First-principles data

hydroxylated m-ZrO2(-111) at a bridging OH coverage of 4.5 nm⁻², surface Zr atom (bonded to 6 O, and to N of the adsorbate; 1.5 Å below the adsorbate-free surface's top heavy atom; one of 2 alike) beside the adsorbed product of the step O-H* + Hf(NEtMe)4 → O-Hf(NEtMe)3* + HNEtMe, surface coverage 0.75 nm⁻² | r2SCAN ΔSCF on r2SCAN+rVV10 geometries (remark: its lab check passed, but had no case like this; its calibration, in a metal, may not carry over; the product may have lower forms; less sure for a transition metal in a compound) | Zr 3d5/2 core-electron binding energy (CEBE) from the adsorbate-free substrate's vacuum level on a scale anchored to one measured line 186.07 eV
amorphous SiO2 with 4.1 OH groups/nm², Zr atom (bonded to 4 Cl, and to 2 O of the surface) of intact adsorbed ZrCl4, surface coverage 0.69 nm⁻² | r2SCAN ΔSCF on r2SCAN+rVV10 geometries (remark: its lab check passed, but had no case like this; one small patch, and a learned potential made the glass; the surface is metastable, as it has a lower form; its calibration, in a metal, may not carry over; less sure for a transition metal in a compound) | Zr 3d5/2 core-electron binding energy (CEBE) from the adsorbate-free substrate's vacuum level on a scale anchored to one measured line 188.18 eV